Relaxed structures from a DFT study of interstitial Li at the C core of the Frank partial of vacancy type in SiC (P63mc)

They can include metastable forms and reference structures, such as a clean host or a free molecule. Learned potentials proposed many of the starting structures, and made any amorphous part.

The defect in the dipole's cell (C360LiSi360, charge +1), relaxed in r2SCAN:
721
Lattice="15.9459 -19.0004 0.0069 16.0182 19.0004 0.1043 0 0 12.3107" pbc="T T T"
Si 19.471 -8.433 0.048
C 21.251 -8.996 0.051
C 14.197 -6.488 0.051
C 19.481 -6.546 0.072
Si 15.983 -5.93 0.069
Si 21.236 -5.865 0.075
C 16.034 -4.06 0.106
C 21.255 -4 0.095
C 10.713 -3.705 0.069
Si 17.799 -3.438 0.111
Si 12.559 -3.344 0.105
C 8.981 2.839 0.117
Si 21.25 3.991 0.148
C 10.687 5.6 0.114
Si 7.112 5.757 0.067
C 16.012 5.929 0.124
C 21.276 5.853 0.107
Si 12.463 6.375 0.119
Si 17.772 6.571 0.116
C 7.124 7.656 0.063
C 12.468 8.251 0.096
C 17.768 8.463 0.091
Si 10.661 8.685 0.086
Si 15.991 9.077 0.091
C 10.662 10.563 0.065
C 17.88 -1.565 0.152
C 12.713 -1.52 0.189
Si 11.009 -0.895 0.236
Si 16.142 -0.937 0.163
Si 21.362 -0.914 0.152
C 16.135 0.929 0.195
Si 14.403 1.549 0.21
Si 19.544 1.551 0.224
C 14.298 3.408 0.163
C 19.495 3.422 0.157
Si 10.745 3.746 0.152
Si 16.038 4.056 0.154
C 11.107 0.9 0.298
C 21.28 0.916 0.305
Si 9.336 0.99 0.456
Si 6.276 0.152 1.294
C 25.257 0.462 1.345
C 7.999 -3.315 1.409
C 2.616 -2.91 1.444
Si 4.438 -2.331 1.423
C 4.455 -0.378 1.357
Si 0.777 0.323 1.425
C 16.773 -16.753 1.468
C 18.611 -14.199 1.518
C 13.23 -14.036 1.499
Si 15.026 -13.486 1.511
C 15.04 -11.569 1.541
C 9.73 -11.096 1.518
Si 13.283 -10.821 1.536
C 7.944 -8.384 1.501
Si 11.514 -8.146 1.539
C 6.164 -5.674 1.477
Si 7.97 -5.228 1.463
Si 24.23 -1.103 1.539
C 30.887 -0.307 1.535
Si 27.182 0.532 1.477
C 6.325 2.29 1.465
Si 2.645 2.881 1.472
Si 20.393 -13.506 1.55
C 20.397 -11.584 1.573
Si 18.602 -10.992 1.561
C 18.597 -9.095 1.58
C 13.265 -8.928 1.555
C 23.924 -8.749 1.6
Si 16.828 -8.456 1.577
Si 22.117 -8.305 1.595
C 16.845 -6.567 1.605
C 22.118 -6.438 1.61
C 11.52 -6.263 1.558
Si 18.611 -5.937 1.615
Si 13.342 -5.834 1.594
Si 23.865 -5.711 1.6
C 18.649 -4.064 1.644
C 13.402 -3.985 1.642
C 23.845 -3.892 1.598
Si 20.399 -3.405 1.643
Si 9.822 -3.018 1.613
Si 25.497 -2.977 1.592
C 29.107 -2.934 1.566
C 27.363 2.522 1.561
Si 29.182 3.028 1.574
Si 8.05 3.325 1.649
Si 23.877 3.802 1.577
C 8.027 5.219 1.615
C 23.932 5.649 1.588
Si 25.753 6.006 1.601
Si 9.781 6.101 1.646
Si 20.416 6.509 1.644
C 9.796 7.98 1.626
Si 7.981 8.376 1.605
C 15.123 8.421 1.634
C 20.417 8.392 1.622
Si 23.993 8.725 1.608
Si 13.33 8.941 1.631
Si 18.655 9.076 1.625
C 13.318 10.84 1.607
C 18.639 10.975 1.606
Si 11.51 11.298 1.601
Si 22.201 11.413 1.602
Si 16.855 11.63 1.604
C 11.494 13.213 1.589
C 16.836 13.552 1.583
Si 13.214 14.087 1.58
Si 18.631 14.165 1.577
Si 14.966 16.753 1.554
Si 15.189 -3.42 1.652
C 15.288 -1.556 1.701
C 20.495 -1.544 1.685
Si 13.565 -0.919 1.73
Si 18.737 -0.937 1.695
Si 16.967 1.561 1.734
C 11.682 3.315 1.704
C 16.899 3.438 1.697
C 22.093 3.361 1.691
Si 13.418 3.99 1.697
Si 18.645 4.056 1.692
C 13.373 5.839 1.663
C 18.642 5.932 1.659
Si 15.129 6.536 1.659
C 9.963 -1.185 1.806
C 13.589 0.923 1.764
C 18.702 0.927 1.753
Si 11.86 1.505 1.823
Si 22.17 1.516 1.883
C 8.774 -0.082 2.066
C 7.29 -0.576 2.626
Si 24.477 1.277 2.831
Si 7.18 -2.528 2.911
Si 3.54 0.302 2.931
C 14.035 -16.691 3.003
Si 15.864 -16.096 3.013
C 15.909 -14.172 3.045
Si 12.379 -13.295 3.043
Si 8.847 -7.849 3.041
C 8.833 -5.947 3.02
Si 5.309 -4.955 3.009
C 5.341 -3.007 2.97
C 1.706 -0.327 2.956
C 28.056 -0.269 3.039
C 3.578 2.235 2.996
Si 5.39 2.914 3.026
Si 17.705 -13.553 3.061
C 17.714 -11.636 3.092
C 12.382 -11.382 3.07
Si 15.939 -10.968 3.086
Si 21.262 -10.882 3.121
Si 10.636 -10.567 3.06
C 15.935 -9.073 3.109
C 21.251 -8.997 3.129
C 10.599 -8.675 3.071
Si 14.177 -8.366 3.102
Si 19.472 -8.433 3.126
Si 24.798 -8.041 3.14
C 14.197 -6.488 3.13
C 19.481 -6.547 3.15
C 24.799 -6.171 3.138
Si 15.984 -5.93 3.148
Si 10.663 -5.573 3.097
Si 26.52 -5.269 3.134
C 10.711 -3.707 3.148
Si 22.992 -3.317 3.136
C 26.493 -3.339 3.128
Si 28.155 -2.334 3.1
C 23.158 -1.421 3.111
Si 29.953 0.356 3.072
C 24.697 3.095 3.094
Si 26.541 3.327 3.111
C 5.378 4.871 3.075
C 26.6 5.25 3.135
Si 7.113 5.75 3.144
Si 23.074 6.331 3.139
C 7.125 7.652 3.14
C 23.076 8.207 3.146
C 10.662 10.561 3.142
C 21.303 10.848 3.144
C 15.972 10.98 3.147
Si 14.173 11.551 3.142
Si 19.536 11.583 3.142
C 14.144 13.492 3.122
C 19.525 13.505 3.12
Si 15.924 14.185 3.118
C 15.897 16.115 3.096
Si 17.717 16.746 3.086
Si 21.236 -5.866 3.152
C 16.034 -4.06 3.185
C 21.255 -4 3.173
Si 17.799 -3.438 3.19
Si 12.554 -3.338 3.184
C 17.88 -1.565 3.23
Si 16.142 -0.936 3.242
Si 21.362 -0.914 3.23
C 8.992 2.857 3.199
C 14.297 3.408 3.241
C 19.495 3.422 3.235
Si 10.741 3.746 3.233
Si 21.25 3.991 3.225
Si 16.038 4.056 3.232
C 10.689 5.601 3.192
C 16.012 5.929 3.202
C 21.276 5.853 3.184
Si 12.461 6.375 3.197
Si 17.772 6.571 3.194
C 12.468 8.251 3.174
C 17.768 8.463 3.169
Si 10.66 8.682 3.164
Si 21.321 8.956 3.156
Si 15.991 9.077 3.169
C 12.699 -1.512 3.267
Si 10.991 -0.875 3.32
C 16.136 0.929 3.275
Si 14.405 1.549 3.293
Si 19.545 1.551 3.302
C 11.051 0.915 3.375
C 21.28 0.916 3.383
Si 9.232 1.018 3.493
Si 6.344 0.233 4.315
C 4.486 -0.358 4.424
C 25.257 0.462 4.422
C 16.776 -16.753 4.545
Si 7.97 -5.229 4.542
C 7.998 -3.32 4.489
C 2.623 -2.903 4.522
Si 4.45 -2.311 4.498
Si 0.776 0.324 4.504
C 6.345 2.284 4.549
Si 2.654 2.88 4.546
C 18.613 -14.2 4.595
C 13.23 -14.036 4.577
Si 15.026 -13.486 4.589
Si 20.399 -13.516 4.623
C 15.039 -11.569 4.619
C 20.399 -11.589 4.649
C 9.73 -11.096 4.596
Si 18.604 -10.994 4.638
Si 13.283 -10.821 4.613
C 13.265 -8.929 4.633
C 7.944 -8.384 4.579
Si 11.514 -8.146 4.617
C 11.52 -6.263 4.636
C 6.164 -5.675 4.555
C 29.107 -2.934 4.643
Si 24.23 -1.103 4.617
C 30.886 -0.306 4.614
Si 27.182 0.533 4.555
C 27.363 2.522 4.639
Si 14.966 16.754 4.632
C 18.597 -9.096 4.658
C 23.924 -8.749 4.677
Si 16.829 -8.456 4.655
Si 22.118 -8.305 4.673
C 16.845 -6.568 4.683
C 22.118 -6.438 4.688
Si 18.611 -5.937 4.692
Si 13.341 -5.832 4.671
Si 23.865 -5.711 4.678
C 18.649 -4.064 4.722
C 13.4 -3.983 4.719
C 23.845 -3.892 4.675
Si 15.187 -3.419 4.729
Si 20.399 -3.405 4.72
Si 9.818 -3.013 4.691
Si 25.497 -2.977 4.669
Si 29.182 3.028 4.651
Si 8.037 3.308 4.709
Si 23.877 3.802 4.654
C 8.027 5.215 4.692
C 23.932 5.649 4.666
C 13.373 5.84 4.74
C 18.642 5.932 4.736
Si 25.753 6.006 4.678
Si 9.778 6.098 4.723
Si 15.128 6.536 4.736
Si 20.416 6.509 4.721
C 9.796 7.979 4.704
Si 7.982 8.375 4.681
C 15.123 8.422 4.712
C 20.417 8.392 4.699
Si 23.993 8.725 4.686
Si 13.33 8.941 4.709
Si 18.655 9.076 4.703
C 13.318 10.84 4.685
C 18.64 10.976 4.684
Si 11.51 11.298 4.679
Si 22.201 11.413 4.68
Si 16.856 11.632 4.681
C 11.494 13.212 4.666
C 16.838 13.555 4.66
Si 13.214 14.087 4.658
Si 18.634 14.17 4.654
C 15.283 -1.554 4.778
C 20.495 -1.544 4.763
Si 13.558 -0.917 4.806
Si 18.738 -0.937 4.773
C 13.575 0.925 4.838
C 18.703 0.927 4.831
Si 16.968 1.562 4.813
C 11.684 3.319 4.783
C 16.899 3.438 4.774
C 22.093 3.361 4.768
Si 13.416 3.99 4.775
Si 18.645 4.056 4.769
C 9.951 -1.18 4.885
Si 11.837 1.505 4.89
Si 22.17 1.516 4.961
C 8.765 -0.07 5.133
C 7.28 -0.558 5.693
Si 24.477 1.277 5.908
C 5.343 -3.004 6.046
Si 7.177 -2.515 5.981
C 1.712 -0.325 6.031
Si 3.555 0.306 5.996
C 14.036 -16.691 6.081
Si 15.865 -16.096 6.089
C 15.909 -14.172 6.123
Si 17.706 -13.553 6.137
Si 12.379 -13.295 6.121
C 12.382 -11.382 6.148
Si 10.636 -10.567 6.138
C 10.6 -8.675 6.149
Si 8.847 -7.85 6.118
C 8.833 -5.949 6.097
Si 5.31 -4.951 6.086
C 28.056 -0.269 6.117
Si 29.953 0.356 6.149
C 3.581 2.238 6.074
Si 5.396 2.912 6.099
C 17.714 -11.636 6.169
Si 15.939 -10.968 6.164
Si 21.262 -10.882 6.196
C 15.934 -9.073 6.186
C 21.251 -8.997 6.206
Si 14.177 -8.365 6.179
Si 19.472 -8.434 6.203
Si 24.798 -8.041 6.217
C 14.197 -6.487 6.207
C 19.482 -6.547 6.227
C 24.799 -6.171 6.216
Si 15.983 -5.93 6.225
Si 21.236 -5.865 6.23
Si 10.662 -5.572 6.175
Si 26.52 -5.269 6.211
C 10.71 -3.705 6.226
Si 22.993 -3.317 6.214
C 26.493 -3.339 6.205
Si 28.155 -2.334 6.177
C 23.158 -1.421 6.188
C 24.697 3.095 6.172
Si 26.541 3.327 6.188
C 5.379 4.872 6.153
C 26.599 5.25 6.212
Si 7.114 5.749 6.217
Si 23.074 6.332 6.217
C 7.125 7.653 6.217
C 23.076 8.207 6.223
C 17.768 8.463 6.246
Si 10.66 8.682 6.24
Si 21.32 8.956 6.234
Si 15.992 9.078 6.246
C 10.662 10.561 6.219
C 21.302 10.847 6.221
C 15.973 10.981 6.224
Si 14.173 11.552 6.219
Si 19.536 11.585 6.219
C 14.145 13.493 6.2
C 19.526 13.506 6.197
Si 15.925 14.186 6.195
C 15.899 16.117 6.173
Si 17.721 16.749 6.162
C 16.033 -4.059 6.262
C 21.255 -4 6.25
Si 17.798 -3.438 6.267
Si 12.552 -3.337 6.261
C 17.878 -1.565 6.307
C 12.694 -1.511 6.345
Si 16.14 -0.936 6.319
Si 21.363 -0.914 6.307
C 8.99 2.863 6.27
C 14.299 3.409 6.318
C 19.495 3.422 6.313
Si 10.739 3.747 6.308
Si 21.25 3.992 6.303
Si 16.038 4.057 6.309
C 10.689 5.603 6.27
C 16.012 5.929 6.279
C 21.276 5.853 6.262
Si 12.461 6.375 6.274
Si 17.772 6.571 6.271
C 12.468 8.252 6.252
Si 10.984 -0.872 6.395
C 16.132 0.929 6.351
Si 14.398 1.55 6.365
Si 19.546 1.551 6.38
C 11.046 0.917 6.453
C 21.281 0.916 6.461
Si 9.227 1.025 6.559
Si 6.348 0.231 7.371
C 4.487 -0.357 7.499
C 25.257 0.462 7.5
C 16.776 -16.752 7.622
C 6.164 -5.674 7.632
Si 7.97 -5.228 7.617
C 7.998 -3.319 7.561
C 2.623 -2.902 7.599
Si 4.45 -2.31 7.572
Si 0.778 0.324 7.578
Si 27.182 0.533 7.633
C 6.346 2.288 7.63
Si 2.654 2.881 7.619
C 18.613 -14.199 7.672
C 13.23 -14.036 7.654
Si 15.026 -13.486 7.666
Si 20.398 -13.511 7.696
C 15.039 -11.568 7.697
C 20.398 -11.586 7.726
C 9.73 -11.096 7.673
Si 18.603 -10.993 7.715
Si 13.283 -10.82 7.691
C 18.597 -9.096 7.736
C 13.265 -8.928 7.71
Si 16.828 -8.456 7.732
C 7.944 -8.384 7.657
Si 22.117 -8.304 7.75
Si 11.513 -8.146 7.694
C 11.52 -6.262 7.713
Si 13.341 -5.832 7.748
Si 25.497 -2.977 7.747
C 29.107 -2.934 7.721
Si 24.23 -1.103 7.695
C 30.887 -0.306 7.691
C 27.363 2.523 7.716
Si 29.182 3.028 7.728
Si 23.877 3.802 7.732
C 23.932 5.649 7.743
C 11.494 13.213 7.744
C 16.838 13.555 7.738
Si 13.215 14.087 7.735
Si 18.634 14.171 7.731
Si 14.966 16.754 7.708
C 23.924 -8.748 7.754
C 16.845 -6.567 7.76
C 22.118 -6.438 7.765
Si 18.611 -5.936 7.769
Si 23.865 -5.711 7.755
C 18.649 -4.064 7.799
C 13.4 -3.982 7.796
C 23.845 -3.891 7.753
Si 15.186 -3.419 7.806
Si 20.399 -3.405 7.798
Si 9.817 -3.012 7.768
C 20.495 -1.544 7.84
Si 8.037 3.313 7.774
C 22.093 3.361 7.846
Si 18.645 4.056 7.847
C 8.027 5.22 7.769
C 13.374 5.84 7.817
C 18.642 5.932 7.814
Si 25.753 6.006 7.756
Si 9.779 6.1 7.799
Si 15.129 6.537 7.813
Si 20.416 6.509 7.799
C 9.796 7.981 7.782
Si 7.982 8.377 7.757
C 15.123 8.422 7.789
C 20.417 8.392 7.777
Si 23.993 8.725 7.764
Si 13.33 8.942 7.785
Si 18.655 9.076 7.781
C 13.318 10.84 7.762
C 18.64 10.976 7.762
Si 11.51 11.298 7.756
Si 22.201 11.414 7.757
Si 16.856 11.632 7.759
C 15.282 -1.554 7.855
Si 13.557 -0.917 7.881
Si 18.737 -0.937 7.85
C 13.575 0.926 7.914
C 18.702 0.927 7.908
Si 16.967 1.562 7.888
C 11.687 3.32 7.857
C 16.899 3.438 7.852
Si 13.419 3.99 7.851
C 9.948 -1.178 7.965
Si 11.838 1.506 7.963
Si 22.17 1.516 8.039
C 8.763 -0.068 8.216
C 7.276 -0.568 8.758
Si 24.477 1.277 8.986
C 5.341 -3.007 9.123
Si 7.176 -2.526 9.053
C 1.71 -0.325 9.107
Si 3.549 0.305 9.064
C 14.035 -16.691 9.158
Si 15.864 -16.096 9.165
C 15.909 -14.172 9.2
Si 17.705 -13.552 9.213
Si 12.379 -13.295 9.198
C 17.714 -11.635 9.246
C 12.382 -11.381 9.225
Si 15.939 -10.967 9.241
Si 10.636 -10.567 9.215
C 10.599 -8.674 9.227
Si 8.847 -7.848 9.196
C 8.832 -5.946 9.175
Si 5.309 -4.954 9.162
C 28.056 -0.269 9.194
Si 29.953 0.356 9.226
C 3.579 2.238 9.151
Si 5.387 2.923 9.162
C 24.697 3.095 9.249
C 5.377 4.879 9.229
Si 17.719 16.748 9.238
Si 21.26 -10.879 9.273
C 15.934 -9.073 9.264
C 21.251 -8.995 9.283
Si 14.177 -8.365 9.256
Si 19.471 -8.432 9.281
Si 24.798 -8.04 9.295
C 14.197 -6.488 9.284
C 19.481 -6.546 9.305
C 24.799 -6.171 9.293
Si 15.984 -5.93 9.302
Si 21.236 -5.865 9.308
Si 10.662 -5.571 9.252
Si 26.52 -5.269 9.289
C 16.034 -4.06 9.338
C 21.255 -4 9.328
C 10.709 -3.704 9.303
Si 17.799 -3.438 9.344
Si 12.552 -3.337 9.339
Si 22.992 -3.317 9.291
C 26.493 -3.339 9.283
Si 28.155 -2.334 9.255
C 23.158 -1.421 9.266
C 9.002 2.872 9.336
Si 26.541 3.327 9.266
C 26.599 5.25 9.29
C 10.692 5.606 9.347
Si 7.11 5.76 9.287
C 21.276 5.853 9.34
Si 23.074 6.331 9.294
Si 17.772 6.571 9.349
C 7.124 7.659 9.294
C 23.076 8.207 9.301
C 12.469 8.253 9.329
C 17.768 8.463 9.324
Si 10.662 8.684 9.317
Si 21.32 8.956 9.312
Si 15.992 9.078 9.324
C 10.662 10.563 9.297
C 21.303 10.848 9.299
C 15.973 10.98 9.302
Si 14.173 11.551 9.297
Si 19.536 11.584 9.297
C 14.145 13.493 9.277
C 19.525 13.505 9.275
Si 15.925 14.186 9.273
C 15.899 16.116 9.25
C 17.879 -1.565 9.384
C 12.695 -1.511 9.423
Si 16.141 -0.936 9.394
Si 21.362 -0.914 9.385
C 16.134 0.929 9.427
Si 14.402 1.55 9.439
C 14.298 3.409 9.396
C 19.495 3.422 9.39
Si 10.75 3.752 9.38
Si 21.25 3.992 9.381
Si 16.038 4.057 9.387
C 16.012 5.929 9.357
Si 12.464 6.377 9.35
Si 10.986 -0.872 9.47
C 11.051 0.918 9.53
C 21.28 0.916 9.538
Si 19.545 1.551 9.457
Si 9.237 1.033 9.635
Si 6.318 0.162 10.399
C 7.996 -3.313 10.642
Si 4.443 -2.323 10.649
C 4.474 -0.37 10.571
C 25.257 0.462 10.578
C 16.773 -16.753 10.698
C 18.611 -14.198 10.749
C 13.23 -14.036 10.732
Si 15.026 -13.486 10.744
C 7.944 -8.384 10.735
C 6.164 -5.673 10.71
Si 7.969 -5.227 10.697
C 2.619 -2.906 10.676
Si 0.778 0.324 10.655
Si 27.182 0.533 10.71
C 6.326 2.333 10.691
Si 2.645 2.882 10.693
Si 20.393 -13.504 10.771
C 15.04 -11.568 10.774
C 20.397 -11.583 10.803
C 9.73 -11.095 10.751
Si 18.602 -10.992 10.792
Si 13.283 -10.82 10.768
C 18.596 -9.095 10.813
C 13.265 -8.928 10.788
C 23.923 -8.748 10.833
Si 16.828 -8.455 10.81
Si 22.117 -8.304 10.828
Si 11.513 -8.146 10.772
C 16.845 -6.567 10.837
C 22.117 -6.438 10.843
C 11.52 -6.263 10.79
Si 18.611 -5.936 10.847
Si 13.342 -5.834 10.825
Si 23.865 -5.711 10.833
C 23.845 -3.891 10.831
Si 9.818 -3.012 10.845
Si 25.497 -2.977 10.825
C 29.107 -2.934 10.799
Si 24.23 -1.103 10.772
C 30.888 -0.306 10.769
C 27.363 2.523 10.794
Si 29.182 3.028 10.806
Si 8.069 3.38 10.815
Si 23.877 3.802 10.81
C 8.033 5.246 10.847
C 23.932 5.649 10.821
Si 25.753 6.006 10.834
Si 7.981 8.378 10.836
Si 23.993 8.725 10.841
C 13.318 10.84 10.84
C 18.639 10.975 10.839
Si 11.51 11.299 10.834
Si 22.201 11.414 10.835
Si 16.855 11.631 10.837
C 11.494 13.213 10.821
C 16.837 13.553 10.816
Si 13.214 14.087 10.813
Si 18.633 14.167 10.809
Si 14.966 16.754 10.786
C 18.649 -4.064 10.876
C 13.402 -3.984 10.871
Si 15.188 -3.42 10.883
Si 20.399 -3.405 10.876
C 15.287 -1.555 10.931
C 20.495 -1.544 10.917
Si 18.737 -0.937 10.928
C 11.683 3.318 10.937
C 16.899 3.438 10.93
C 22.093 3.361 10.924
Si 13.419 3.99 10.93
Si 18.645 4.056 10.925
C 13.373 5.84 10.896
C 18.642 5.932 10.892
Si 9.788 6.111 10.876
Si 15.129 6.536 10.891
Si 20.416 6.509 10.877
C 9.798 7.985 10.86
C 15.123 8.422 10.867
C 20.417 8.392 10.855
Si 13.33 8.941 10.864
Si 18.655 9.076 10.858
C 9.957 -1.178 11.045
Si 13.564 -0.919 10.956
C 13.584 0.924 10.989
C 18.702 0.927 10.986
Si 11.854 1.506 11.033
Si 16.967 1.561 10.966
Si 22.17 1.516 11.116
C 8.775 -0.058 11.309
C 7.27 -0.548 11.831
Si 7.174 -2.523 12.139
Si 3.549 0.302 12.148
Si 24.477 1.277 12.064
Li 7.307 1.597 12.134
C 14.036 -16.691 12.236
Si 15.864 -16.096 12.244
Si 5.309 -4.955 12.241
C 5.339 -3.004 12.202
C 1.712 -0.326 12.185
C 3.564 2.238 12.228
C 15.909 -14.172 12.278
Si 17.705 -13.552 12.293
Si 12.379 -13.295 12.276
C 17.714 -11.635 12.325
C 12.382 -11.381 12.303
Si 15.939 -10.967 12.319
Si 10.636 -10.567 12.293
C 15.934 -9.073 12.341
C 10.6 -8.674 12.304
Si 14.177 -8.365 12.334
Si 8.847 -7.849 12.273
C 8.834 -5.946 12.252
Si 10.664 -5.572 12.329
Si 28.155 -2.334 12.332
C 23.158 -1.421 12.344
C 28.056 -0.269 12.272
Si 29.953 0.356 12.304
Si 5.335 2.959 12.253
C 24.697 3.095 12.327
Si 26.541 3.327 12.344
C 5.37 4.89 12.309
C 15.898 16.116 12.328
Si 17.718 16.745 12.317
Si 21.26 -10.88 12.353
Si 24.798 -8.04 12.373
C 24.799 -6.171 12.371
Si 26.52 -5.269 12.367
Si 22.992 -3.317 12.369
C 26.493 -3.339 12.361
C 26.6 5.25 12.368
Si 23.074 6.331 12.372
C 23.076 8.207 12.379
Si 21.32 8.956 12.389
C 21.303 10.848 12.377
C 15.972 10.98 12.38
Si 14.173 11.551 12.375
Si 19.536 11.583 12.374
C 14.144 13.493 12.355
C 19.525 13.505 12.353
Si 15.924 14.185 12.351
